Computed values

Compound	Functional	Remark	Thermochemical threshold at 0 K [eV]
electron-impact cracking of PtO(OH)2 gas to PtO(OH)⁺ + OH + 2e⁻	ωB97M-V//ωB97X-D3(BJ)	not checked against measurements; unsure, as CCSD(T) disagrees	12.14
reaction WOBr3(g) + e⁻ → WOBr2(g) + Br⁻(g)	CCSD(T)//ωB97X-D3(BJ)	not checked against measurements; some of this molecule's thresholds have a large triples correction; a ground state's spin is unsure	-0.14
gas-phase dissociative electron attachment e⁻ + GeMe3(OAc) → GeMe2(OAc)⁻ + CH3	PBE0-D3(BJ)//ωB97X-D3(BJ)	not checked against measurements	1.55
reaction SiI4(g) + e⁻ → SiI3(g) + I⁻(g)	PBE0-D3(BJ)//ωB97X-D3(BJ)	not checked against measurements	-0.19
reaction CuHCl(g) + e⁻ → CuH(g) + Cl⁻(g)	r2SCAN-D4//ωB97X-D3(BJ)	not checked against measurements	-0.90
gas-phase dissociative ionization e⁻ + GeMe3(NH2) → GeMe3⁺ + NH2 + 2 e⁻	PBE0-D3(BJ)//ωB97X-D3(BJ)	not checked against measurements	9.93
gas-phase dissociative electron attachment e⁻ + ZrCl3(OEt) → ZrCl3⁻ + OEt	B2GP-PLYP-D3(BJ)//ωB97X-D3(BJ)	not checked against measurements; a ground state's spin is unsure; spin-contaminated; a structure keeps a stray imaginary mode	3.84
gas-phase dissociative electron attachment e⁻ + SnH3(NMe2) → SnH3⁻ + NMe2	r2SCAN-D4//ωB97X-D3(BJ)	not checked against measurements	0.41
reaction CHCl3(g) + e⁻ → CCl3(g) + H⁻(g)	PBE0-D3(BJ)//ωB97X-D3(BJ)	not checked against measurements	3.15
gas-phase dissociative electron attachment e⁻ + BH2Me → BHMe⁻ + H	ωB97M-V//ωB97X-D3(BJ)	not checked against measurements	4.42
reaction TaCl5(g) + e⁻ → TaCl4(g) + Cl⁻(g)	CCSD(T)//ωB97X-D3(BJ)	not checked against measurements	0.08
O⁻ + CoI⁺ ion-pair channel of gas-phase CoOI under electron impact	B2GP-PLYP-D3(BJ)//ωB97X-D3(BJ)	not checked against measurements	11.29
CoCl(g) + e⁻ → Co⁻(g) + Cl(g)	r2SCAN-D4//ωB97X-D3(BJ)	not checked against measurements; the double hybrid and the other functionals disagree	3.05
reaction BF(OH)2(g) + e⁻ → B(OH)2(g) + F⁻(g)	PBE0-D3(BJ)//ωB97X-D3(BJ)	not checked against measurements	3.81
the gas-phase dissociative ionization e⁻ + RuOF4 → RuOF3 + F⁺ + 2 e⁻	PBE0-D3(BJ)//ωB97X-D3(BJ)	not checked against measurements	20.25
Al(CF3)⁻ + H dissociation channel of electron attachment to an isolated AlH(CF3) molecule	ωB97M-V//ωB97X-D3(BJ)	not checked against measurements	1.20